Calculated properties

| formula | space group | system | method | remark | result |
|---|---|---|---|---|---|
| Al(CH3CH(CH2)CH3)2(Me-amd) adsorbed on Al-terminated NiAl(100) | - | Me-amd: N,N'-dimethylacetamidinate | optB88-vdW//rev-vdW-DF2 | the same calculation in rev-vdW-DF2 missed its lab check; some starts fell apart, so it may be short-lived | adsorption energy (negative values indicate binding) -3.22 eV; E$_f$ (vs. Al(s), CH$_4$(g), NH$_3$(g), H$_2$(g)) 4.87 eV |
| hydroxylated (001) surface of anatase TiO$_2$ with 4.7 terminal OH groups per nm² | - | C atom (in C12H21O2Ti; bonded to 3 H and O; one of 2 alike) of the adsorbed product of the step O-H* + Ti(C5Me5)(OMe)3 → O-Ti(C5Me5)(OMe)2* + MeOH, surface concentration Γ = 0.78 nm⁻² | r2SCAN+rVV10 | the real surface's full reconstruction is left out; the product may have lower forms | shortest C–H bond 1.09 Å; distance from C to its farthest bonded H neighbor 1.10 Å; internuclear distance of the carbon-oxygen bond 1.41 Å; height h above the top non-H atom of the adsorbate-free slab 2.7 Å |
| bare tetragonal W$_2$N(001), of the β-Mo$_2$N type | - | ordered monolayer of the phosphonic acid C4H11O3P (R-PO(OH)2 → RPO3H* + ½ H2, R = butyl), surface density 3.64 molecules per nm², 2 in each cell | rev-vdW-DF2 | not checked against measurements | bare-surface work function Φ$_0$ 4.23 eV |
| gaseous CoCp(thf)⁺ | - | quartet, cation of: (cyclopentadienyl)(tetrahydrofuran)cobalt | ωB97M-V//ωB97X-D3(BJ) | the doublet is spin-contaminated, so the true gap may differ much | ΔE$_{elec}$ (doublet − quartet) 0.57 eV |
| low-k organosilicate glass (SiCOH) with a 1:3 CH3:Si ratio (Si$_{30}$C$_{10}$O$_{55}$H$_{30}$ supercell) | - | reaction Si-O + HBr → Si-Br + H-O of one molecule with one Si-O bond, single typical site: bond length 1.62 Å, Si under attack with 4 O neighbors, departing O with 2 Si neighbors and a bond angle of 137° | r2SCAN on r2SCAN+rVV10 geometries | barely checked against measurements; the glass is a bond-switching model; probably about 0.2 eV too low, to judge by coupled cluster on molecules; the attacked bond doesn't fully break | E$_{TS}$ (vs. free gas + empty glass) 1.68 eV; activation energy relative to the molecule's lowest-energy state next to the bond 1.41 eV |
| TiSi$_2$ | #63 | vacancy-mediated migration of tin, Si-site substitution plus Si vacancy, a < c < b cell convention | DFT (r2SCAN) | not checked against measurements | E$_b$(solute–vacancy), with E$_b$ > 0 for attraction 0.26 eV |
| gas-phase dissociation Co(C2Me2)(CO)2(NO)⁻ → Co(CO)2(NO)⁻ + MeC≡CMe | - | C2Me2: 2-butyne | ωB97M-V//ωB97X-D3(BJ) | not checked against measurements; spin-contaminated | energy change on dissociation at 0 K 0.16 eV |
| amorphous ternary oxide containing indium and zinc in a mole ratio of 2 to 1 | - | O atom (bonded to 3 In and 1 Zn; 3.21 Å from the defect) at an O vacancy holding two H (charge 0; as two H on metals; the missing O was bonded to 4 In; nearest metals In at 2.1 Å, In at 2.3 Å, In at 2.4 Å, In at 2.8 Å and Zn at 3.7 Å) | HSE06 on r2SCAN geometries | such values missed their lab check; a learned potential made the glass; the sign means little, as η is near 1 | ¹⁷O C_Q 1.63 MHz |
| Hf$_{0.5}$Zr$_{0.5}$O$_2$ with the monoclinic P21/c structure and dual cation substitution by Ge (6.25%) and Ce (6.25%) | - | stress-free, Hf$_{14}$Zr$_{14}$Ge$_2$Ce$_2$O$_{64}$ SQS supercell, one configuration | r2SCAN+rVV10 | not checked against measurements | energy above the polar orthorhombic phase (Pca2_1) -21.2 meV per formula unit |
| reaction Cu(dmap)2* → Cu(dmap)* + dmap* on Al-terminated θ-CuAl2(001) precovered with 3.8 CH3 per nm² | - | 1.83 nm² cell, dmap: 1-dimethylamino-2-propoxide | r2SCAN+rVV10//rev-vdW-DF2 | the same calculation in rev-vdW-DF2 missed its lab check on clean surfaces' barriers; the saddle has no imaginary mode on a rigid slab; the surface itself rearranges; the layer rearranges into a higher form than its reference, and a lower one may exist; the search may have missed a lower arrangement of the layer; the clean surface was searched harder than the layer; the clean surface's value is doubtful | TS energy shift, covered minus clean surface, gas-referenced -0.05 eV |
| amorphous ternary oxide containing indium and gallium in a mole ratio of 1 to 1 | - | O atom (bonded to 1 In and 2 Ga; 3.11 Å from the defect) at an O vacancy holding two H (charge 0; as two H on metals; the missing O was bonded to 3 Ga; nearest metals Ga at 1.6 Å, Ga at 2.1 Å, Ga at 2.4 Å, In at 3.3 Å and Ga at 3.4 Å) | LAK on r2SCAN geometries | such values missed their lab check; a learned potential made the glass; includes a lasting rearrangement of the glass | ¹⁷O C_Q 5.36 MHz |
| amorphous Ga-Zn oxide (Ga:Zn = 5:1) | - | Ga atom (bonded to 4 O; 3.38 Å from the defect) at an O vacancy (charge +2; the missing O was bonded to 3 Ga; nearest metals Ga at 1.7 Å, Ga at 2.4 Å, Ga at 2.7 Å, Ga at 2.9 Å and Ga at 3.2 Å) | HSE06 on r2SCAN geometries | such values missed their lab check; a learned potential made the glass | ⁷¹Ga quadrupolar coupling constant C_Q 14.2 MHz |
| hexagonal La$_2$O$_3$ | #164 | fluorine on the oxygen site paired with an oxygen vacancy, charge -1, spin 1, on the O site with 6 La at a mean 2.73 Å and the O site with 4 La at a mean 2.39 Å, about Cs symmetry, nucleus: La with 7 O at 2.36 to 2.78 Å, 5.37 Å from the atom with the most spin, mean of 2 alike | r2SCAN on HSE06 geometries | hardly checked against measurements for such a metal; the orbital term is left out, and may be large; the isotropic part lacks core polarization | ¹³⁹La isotropic hyperfine coupling constant -8.85 MHz; lanthanum-139 axial hyperfine parameter b (with A∥ = a + 2b) 0.66 MHz |
| bare ruthenium (0001) substrate | - | band of the wag of CH2 bonded to C and three Ru (2 modes per cell) at the reacting site after the step ZnEt* → Zn* + Et* (earlier: ZnEt2 dissociates at its bond to Et), cell area 1.0 nm² | r2SCAN+rVV10 | the product may have lower forms | contrib. of named motion to band 68 % |
| bare iridium (111) substrate | - | band of the Mo-O stretch of O bonded to Ir and Mo (one mode per cell) at the reacting site after the step MoO2Cl* → MoO2* + Cl* (earlier: MoO2Cl2 dissociates at its bond to Cl), cell area 1.0 nm² | rev-vdW-DF2 | such values missed their lab check in r2SCAN+rVV10; the product may have lower forms | ω$_{harm}$ 744 cm^-1 |
| silicon-doped anatase TiO$_2$ (I41/amd), 1.56% Ti-site substitution, 4.6×10²⁰ cm⁻³ | - | periodic dopants in the neutral charge state, lattice vectors of the r2SCAN-relaxed undoped host, spin-orbit effects omitted | TASK on r2SCAN geometries | the same calculation in HSE06 missed its lab check; other states lie between the host-like edges | calculated dopant-induced band-gap change ΔE$_g$ between host-derived band edges 0.008 eV |
| bare GaN(10$\bar{1}$0) | - | band of the symmetric Si-C stretch of CH3 bonded to Si (one mode per cell) at the reacting site after the step SiMe3(NMe2) → SiMe3* + NMe2*, cell area 1.0 nm² | DFT (PBEsol) | the product may have lower forms | mean internuclear distance r of the bonds taking part in the stretch 1.895 Å |
| H atom adsorbed on Mo(321) at a Si precoverage of 5.4 nm⁻² | - | surface cell area 1.11 nm² | rev-vdW-DF2 | this method missed its lab check on clean surfaces | energy of formation from H$_2$(g) -0.65 eV; change in adsorbate binding energy from the clean surface (positive = weakened, negative = strengthened) 0.11 eV |
| gas-phase reaction Al(CH$_3$)(OH)Cl + H$_2$O → Al(OH)$_2$Cl + CH$_4$ | - | - | ωB97X-D3(BJ) | - | molar reaction entropy Δ$_r$S at T = 298 K and p = 1 bar -18.8 J/(mol K); change in zero-point energy on reaction 3.8 kJ/mol |
| AlInP$_2$ | #115 | scandium on the indium site, best-case growth conditions for incorporation, μ_Sc = -3.39 eV and μ_In = -0.76 eV with the elemental standard states as zero | r2SCAN with HSE06 band edges | the defect may not keep this charge in a larger cell; not checked against measurements | E$_{form}$ at the VBM (q = -1) 3.91 eV; E$_{form}$ at the VBM (q = -2) 6.68 eV |
| α-cristobalite SiO$_2$(101) slab with single (Q3) silanols at a coverage of 4.9 nm⁻² | - | C atom (in C9H17N2O3Ti; bonded to H, O and 2 C; one of 2 alike) of the adsorbed product of the step O-Ti(C5H5)(NMe2)2* + O3 → O-Ti(NMe2)2(C5H5O3)* (earlier: TiCp(NMe2)3 binds at O-H and loses NMe2 as HNMe2), surface concentration Γ = 0.61 nm⁻² | HSE06 ΔSCF on r2SCAN+rVV10 geometries | its lab check passed, but had no case like this; the product may have lower forms | C 1s BE (vs. E$_{vac}$ of the adsorbate-free surface, one-point calibration to experiment) 292.11 eV |
| bare Ti(0001) slab | - | surface Ti atom (bonded to 9 Ti, and to O of the adsorbate; 0.1 Å above the adsorbate-free surface's top heavy atom; one of 2 alike) beside reacted MeOH (split into CH3O (on Ti) and H (on Ti)), surface concentration Γ = 0.84 nm⁻² | PBEsol ΔSCF on r2SCAN+rVV10 geometries | its lab check passed, but had no case like this; other products may be lower | binding energy of the Ti 2p3/2 photoemission line (zero at the Fermi level, calibrated using one measured line) 453.80 eV; ΔBE(Ti 2p3/2) vs. the substrate peak 0.07 eV |
| baddeleyite-type HfO$_2$ | - | carbon on the oxygen site paired with an oxygen vacancy, 4-fold Hf-coordinated O site (mean distance 2.20 Å) and 4-fold Hf-coordinated O site (mean distance 2.20 Å), total magnetic moment 1 μB for q = -1 and 0 μB for q = -2, metastable configuration for q = -1 | DFT (r2SCAN) | the host also self-traps holes; such energies were too low in their lab check | vertical emission energy for radiative capture of a hole by the defect in charge state -2 2.78 eV; vertical valence-band-to-defect transition energy, initial charge -1 4.44 eV |
| shorted capacitor of polar (Pca21) Hf0.5Zr0.5O2 (001) on Ti-ended TiN(111) and under Mo(110) | - | 8 cation planes thick, ordered alloy, rock-salt TiN and bcc Mo strained to fit the film, abrupt single-domain model, polarization counted from cubic fluorite, polarized away from the top interface | TASK on r2SCAN+rVV10 geometries | the same calculation in HSE06 missed its lab check; the film became distorted at an interface | electron Schottky barrier height with polarization pointing away from the interface 1.77 eV; electron barrier Φ$_e$ at the interface with positive bound polarization charge 0.53 eV; hole injection barrier at the electrode from which the polarization points away 3.52 eV; p-type Schottky barrier with polarisation pointing towards the interface 4.76 eV |
| reaction Al(CH$_3$)$_3$* → Al(CH$_3$)$_2$* + CH$_3$* on Al/Cu-terminated η2-CuAl(001) (axes b < c < a) | - | - | optB88-vdW//rev-vdW-DF2 | this method puts whole depositions too far uphill | energy change of the surface reaction, each species adsorbed on its own -0.32 eV |
| HNMe2-adsorbed clean Re(0001) slab | - | molecular adsorption, coverage 0.95 nm⁻² | rev-vdW-DF2 | the same calculation in r2SCAN+rVV10 missed its lab check | E$_{ads}$ (negative for stable adsorption) -1.34 eV |
| a Ga vacancy near the interface of SiO2 on GaN(1-100) | - | 3.4 Å into the GaN from interface 2, at a site bonded to 4 N | HISS | one site in one model; the defect moves or rebonds away from this site; not converged with the cell's size; the same calculation in HSE06 missed its lab check | spacing of the (q/q−1) and (q+1/q) charge transition levels, U_eff = ε(q/q−1) − ε(q+1/q), at q = +3 0.84 eV |
| reactant complex (RC) for the ligand-exchange reaction HfH$_3$I + BH$_3$ → HfH$_4$ + BH$_2$I in the gas phase | - | spin singlet | ωB97X-D3(BJ) | - | entropy relative to the separated reactants at 298 K and 1 bar -143.6 J/(mol K); bond length d_Hf–B of the additional bond between the two reacting species 2.27 Å; Mayer bond order for the additional inter-reactant Hf-B bond 0.53; bond length d_Hf–H of the additional bond between the two reacting species 2.10 Å; Mayer bond order for the additional inter-reactant Hf-H bond 0.30; bond length d_H–B of the additional bond between the two reacting species 1.26 Å |
| Al(CH$_3$)$_2$ClF adsorbed on Al-terminated D023-ZrAl$_3$(110) | - | - | rev-vdW-DF2 | - | q$_{ads}$ (Bader) -0.98 e; change in work function due to adsorption of one adsorbate per 1.47 nm² 0.13 eV; highest harmonic wavenumber of the adsorbate 3009 cm^-1 |
| amorphous In-Ga-Zn-O (In:Ga:Zn = 5:1:6) | - | O atom (bonded to 3 In and 1 Zn; 3.84 Å from the defect) at interstitial H (charge -1; as a hydroxyl; nearest metals Zn at 2.4 Å, Zn at 2.4 Å, Zn at 2.4 Å, Ga at 2.6 Å and In at 2.7 Å) | DFT (r2SCAN) | such values missed their lab check; a learned potential made the glass; it may ionize in a larger cell; metals trap two of the electrons, and in HSE06 such forms are almost never as stable as charge +1; includes a lasting rearrangement of the glass; the sign means little, as η is near 1 | ¹⁷O C_Q 2.09 MHz; η (EFG) 0.91 |
| reaction Rh(acac)3(g) + SiHCl3(g) + 5/2 H2(g) → RhSi(s) + 3 CH3CCH(g) + 3 CH2CO(g) + 3 HCl(g) + 3 H2O(g) | - | acac: acetylacetonate | ωB97M(2) with measured sublimation enthalpies and rev-vdW-DF2's formation energy of the solid | the same calculation in ωB97M-V missed its lab check | ΔH_298K for the reaction 8.84 eV |
| CdSe | #216 | cleavage along the (100) plane, for a stepped cleave in a cell measuring 6.13 by 6.13 Å | HSE06 on r2SCAN geometries | not checked against measurements; may depend on the slab's thickness | ideal work of separation to form two relaxed surfaces in the most favorable configuration found with r2SCAN 0.868 J m-2 |